DFT results

* lanthanum platinum gallium nitride (LaPtGaN) [No. 129], point defect Ga_La^{0}, 32-atom cell: r²SCAN average nearest-neighbor outward relaxation at the defect site 0.032 Å, greatest distance moved by any host atom 0.207 Å
* thortveitite (Sc2Si2O7) [C2/m], Fe substituting for Sc, 1 in 8: GGA-PBEsol calculated maximum bandgap in the neighbourhood of the Fermi energy 1.315 eV, calculated energy of the lowest unoccupied state relative to the highest occupied state 1.315 eV
* Ga2B4As3Sb3 [No. 156], point defect Be_B (site 3 of 4), 1 in 12: DFT-LDA calculated energy of the lowest unoccupied state relative to the highest occupied state 0.000 eV
* magnesium mercury zinc sulfide (Mg2HgZn2S5) [No. 8], point defect V_Mg^{0} (site 1 of 2), 30-atom cell: N12 (remark: doubtful: the moment doesn't fit the electron count, so bands are partly filled on this k-mesh) calculated maximum bandgap in the neighbourhood of the Fermi energy 1.736 eV, calculated energy of the lowest unoccupied state relative to the highest occupied state 0.000 eV